Calculations on Al8Se5S3 (Pm) with PET-OMat-S+D3(BJ) (machine-learned potential) yield a polycrystalline shear modulus in the Voigt-Reuss-Hill approximation of 17.65 GPa, a Young's modulus E in the Hill approximation of 44.19 GPa and a Poisson's ratio (Voigt–Reuss–Hill average) of 0.252.